First-principles data

At the PBEsol on r2SCAN+rVV10 geometries level, a substrate-free ZrO₂ film with a thickness of 8 cation layers, cut parallel to the (101) plane of the polar Pca21 crystal (polar direction c, 37 Å² surface cell with 1 H⁺ attached to the negative face and 1 NH₂⁻ to the positive face) (remark: not checked against measurements; the bare film is only metastable) shows a ΔE per surface charge pair added by NH₃ uptake, vs. the bare slab (negative if favorable) of -2.307 eV.

According to r2SCAN, an O atom (neighbours Ga at 1.75 Å (which has 3 O), Ga at 1.81 Å (4 O); 2.66 Å from the defect) at an O vacancy (charge +2; the missing O was bonded to 3 Ga; nearest metals Ga at 2.4 Å, Ga at 2.5 Å, Ga at 2.7 Å, Ga at 3.1 Å and Ga at 3.7 Å) in Ga₂O₃ (amorphous) (remark: such values missed their lab check; a learned potential made the glass; includes a lasting rearrangement of the glass; the sign means little, as η is near 1) has an electric quadrupole coupling constant C_Q of the O-17 nucleus of 4.92 MHz and an EFG asymmetry parameter η of 0.91.

At the transition-state theory on r2SCAN+rVV10 level, the reaction O-H* + BH3 → O-BH2* + H2 (first ligand exchange) on hydroxylated m-HfO₂(1̄11) (2.3 terminal OH nm⁻², 2.3 bridging OH nm⁻²) (simulation box cross-sectional area: 1.31 nm2) (remark: this method missed its lab check on barriers; other bonds change too) shows a log10 of the first-order rate constant in s⁻¹ for barrier crossing from the adsorbed state at 100 °C of 4.3, a log10 of the first-order rate constant in s⁻¹ for barrier crossing from the adsorbed state at 200 °C of 6.4, a log10 of the first-order rate constant in s⁻¹ for barrier crossing from the adsorbed state at 300 °C of 7.7 and a log10 of the first-order rate constant in s⁻¹ for barrier crossing from the adsorbed state at 400 °C of 8.7.

At the HISS level, interstitial H near the interface of ZrO₂/SiO₂ on Si(001) (1.4 Å from the second SiO₂/ZrO₂ interface, numbered 3, into amorphous ZrO₂, charge +1 bonded to 1 O, charge -1 bonded to 2 Zr) (remark: one site in one model; not converged with the cell's size; the same calculation in HSE06 missed its lab check) shows a (+1/-1) charge transition level above the Si VBM of 0.67 eV.

At the rev-vdW-DF2 level, the reaction N2H4* → 2 NH2* on Ir(111) precovered with 2.5 Me-amd per nm² (1.61 nm² cell, Me-amd: N,N'-dimethylacetamidinate) (remark: not checked against measurements) shows a ΔE_rxn (species adsorbed separately) of -0.95 eV.

According to r2SCAN+rVV10, the etch step *TiF2 + HCl(g) → *TiF2-Cl + H (on 1 O) (HCl splitting its H-Cl bond) on fluorinated anatase TiO2(101), with 5.2 terminal F and 5.2 bridging F per nm² (1.16 nm² cell) has a HOMO level of the slab before the etch step (E_vac = 0) of -9.69 eV, an energy of the lowest unoccupied state of the initial slab, referenced to vacuum of -6.76 eV and an outward dipole moment of the cell at the TS relative to the unreacted surface of -0.03 e Å.

According to HSE06, Zn on Hf's site near the interface of amorphous HfO2 on amorphous InGaZn4O7 (1.7 Å into the amorphous HfO2 from interface 1, at a site bonded to 7 O, Fermi level at the VBM of amorphous InGaZn4O7, against hcp Zn and hcp Hf) (remark: one site in one model; includes a wider rearrangement of the stack; a hybrid's energy for a metal is a doubtful reference; not checked against measurements) has a formation energy of the defect with charge q = -1 of 10.99 eV.

According to r2SCAN, GaAlAs2 (P-4m2) with Zn on 3.12% of the Ga sites (3.4×10²⁰ cm⁻³) (ordered alloy, periodic array of neutral dopants, at the undoped r2SCAN lattice, no spin-orbit coupling) (remark: the same calculation in HSE06 missed its lab check) has a doping-induced increase in optical bandgap of 0.148 eV, an optical (conductivity) effective mass of holes of 0.482 m_0 and an unscreened free-carrier plasma energy of 0.989 eV.

At the rev-vdW-DF2//r2SCAN+rVV10 level, the reaction F(g) → F(surface) on initially unpassivated ZrN(100) with fluorine adsorbed to an areal density of 4.8 atoms/nm² (periodic surface cell, 0.84 nm² in area) (remark: not checked against measurements) shows a ΔEr averaged over coverage from 0 to this value of -5.99 eV.

According to r2SCAN ΔSCF on r2SCAN+rVV10 geometries, a C atom (bonded to 3 H and N; C-N 1.44 Å) of intact adsorbed Al(NMe2)3 on CoSi₂(111) (bare, Si-Co-Si termination) (surface coverage 0.91 nm⁻²) (remark: not checked against measurements; the hole is probably overscreened in this small cell) has a core-level C 1s binding-energy shift (relative to C bonded to 3 H and N in gaseous Al(NMe2)3, after adding the adsorbate-free surface's work function) of -0.62 eV and a final-state (screening) part of the C 1s shift (relative to C bonded to 3 H and N in gaseous Al(NMe2)3, after adding the adsorbate-free surface's work function) of -1.65 eV.

At the r2SCAN-D4//ωB97X-D3(BJ) level, the gas-phase dissociative electron attachment e⁻ + ZrH(iPr)3 → ZrH(iPr)2 + iPr⁻ (remark: not checked against measurements) shows an Eth (thermochemical, 0 K) of 2.94 eV.

According to HSE06-D3(BJ)//r2SCAN+rVV10, the reaction Zr* + 4 F* + 4 H2O(g) → Zr vacancy + Zr(OH)4(g) + 4 HF(g) at a top Zr atom (originally bonded to 6 F; already out on the surface, 6.4 Å from its lattice site) on fluorinated m-ZrO₂(1̄11) with 18.0 F/nm² (after surface restructuring, in a cell of 1.33 nm²) (remark: r2SCAN+rVV10 missed its lab check on which materials etch; the surface has many rebuilt forms, and lower ones may exist; the surface is metastable, as it has a lower form) has an overall reaction energy per removed atom of 4.69 eV.

According to harmonic transition-state theory on r2SCAN+rVV10//rev-vdW-DF2, the reaction Ru(EtCp)(dmpd)* → Ru(cyclo[C(CH2CH3)CCHCHCH])(dmpd)* + H* on Ru(10-15) precovered with 5.9 CO per nm² (1.69 nm² cell, dmpd: 2,4-dimethylpentadienyl) (remark: the same calculation in rev-vdW-DF2 missed its lab check on clean surfaces' barriers; the barrier may be too high, as the path starts above the reactants' lowest state; may be too fast, as any rise to the separated fragments isn't counted) has a log10 kf(200 °C) in s⁻¹ of -0.8, a log10 kf(300 °C) in s⁻¹ of 1.8 and a log10 kf(400 °C) in s⁻¹ of 3.6.

At the RPBE//r2SCAN+rVV10 level, the removal of one surface atom as CCl2(g) on diamond (100) surface, initially bare with (2×1) symmetric dimers, with 7.9 × 10¹⁴ Cl atoms/cm² adsorbed (periodic surface cell, 1.01 nm² in area) (remark: not checked against measurements; an upper bound; its electronic state is in doubt; r2SCAN+rVV10's magnetism here may be an artefact) shows an E_rem, lowest value among the sites found, any ligands sourced from the surface of 6.58 eV.

According to PW6B95-D3(BJ)//ωB97X-D3(BJ), the gas-phase insertion pathway from RhH(CO)₄ + SiF₂ to Rh(SiHF₂)(CO)₄ (remark: the same calculation in ωB97M-V missed its lab check on transition metals' reaction enthalpies) has an enthalpy change of the reaction at 298 K of -182.2 kJ/mol.

According to r2SCAN on r2SCAN+rVV10 geometries, reacted dicobalt hexacarbonyl tert-butylacetylene (rearranged) on (110) surface of molybdenum with a 2×1 superstructure of oxygen in threefold hollows at half-monolayer coverage (surface coverage 0.55 nm⁻²) (remark: other products may be lower) has a work function after adsorption of 4.64 eV.

At the RPBE on rescaled rev-vdW-DF2 geometries level, inward diffusion of C at the TiN(100) surface (starting at the energetically preferred surface site and ending at the preferred site in the first 2.15 Å below the surface, 1.4 C atoms/nm²) (remark: not checked against measurements; run without spin, though it may be magnetic) shows an energy barrier for the entire pathway, neglecting zero-point vibrational energy of 0.03 eV.

At the r2SCAN level, an O atom (bonded to 1 In, 1 Ga and 1 Zn; 2.86 Å from the defect) at interstitial H (charge -1; as a hydroxyl; nearest metals Zn at 2.4 Å, In at 2.6 Å, Ga at 2.6 Å, Ga at 2.6 Å and Zn at 2.7 Å) in amorphous In-Ga-Zn oxide (In:Ga:Zn = 1:3:6) (remark: such values missed their lab check; a learned potential made the glass; metals trap two of the electrons, and in HSE06 such forms are almost never as stable as charge +1) shows an electric quadrupole coupling constant C_Q of the O-17 nucleus of 3.65 MHz and an EFG asymmetry parameter η of 0.61.

According to TASK, H_i near a-SiO₂ on β-Ga₂O₃(010) (5.3 Å into the β-Ga2O3 from interface 2, bonded to 1 O at charge +1, bonded to 1 O at charge -1) (remark: one site in one model; the H stays a proton, with its electrons on the stack's own atoms; the same calculation in HSE06 missed its lab check) has an ε(+1/-1) above the β-Ga₂O₃ valence band maximum of 3.63 eV.

At the r2SCAN level, sodium interstitial at an intrinsic-type stacking fault with (111) fault plane in zinc sulfide (space group F4̄3m) (charge state +1) shows a Bader charge on Na at the most stable fault site of 0.82 e, a nearest-neighbor distance of Na at the most stable fault site of 2.602 angstrom, a sodium Bader net charge away from the fault (bulk-like site) of 0.81 e and a nearest-neighbor distance of Na far from the fault of 2.586 angstrom.

At the r2SCAN on r2SCAN+rVV10 geometries level, a surface Si atom (bonded to 3 N, and to As of the adsorbate; 0.3 Å below the adsorbate-free surface's top heavy atom) beside reacted AsH3 (split into AsH (on N and Si), H (on Si) and H (on N)) on bare β-Si3N4(0001) (coverage 0.67 per nm²) (remark: the surface is metastable, as it has a lower form; other products may be lower) shows a Si Bader charge (ground state) of 2.68 e and a Si Bader charge (core-hole state, incl. hole charge) of 2.19 e.

At the DD-PBE0 on HSE06 geometries level, an Al substitutional on Mg next to a Sc substitutional on Mg in rock-salt magnesium oxide (charge +1, spin 1/2, about C2v symmetry, nucleus: Al with 6 O at 1.93 to 1.99 Å, part of the defect, 3.02 Å from the atom with the most spin) shows a ²⁷Al CQ of 2.44 MHz and an integrated spin magnetization in the atom's Voronoi volume of 0.008 electrons.

At the LAK on r2SCAN geometries level, an In atom (bonded to 6 O at 2.06 to 2.39 Å) in amorphous In-Ga oxide (In:Ga = 1:5) (defect-free, quenched sample 4) (remark: such values missed their lab check, which had only other elements; a learned potential made the glass; the sign means little, as η is near 1) shows a ¹¹⁵In C_Q of -200 MHz.

According to optB88-vdW//rev-vdW-DF2, dissociation of adsorbed CHCHNH₂ into CHCHNH* and H* on Al-terminated Ni₂Al₃(101̄1) (remark: the same calculation in rev-vdW-DF2 missed its lab check) has a barrier height from the adsorbed reactant to the transition state of 0.91 eV.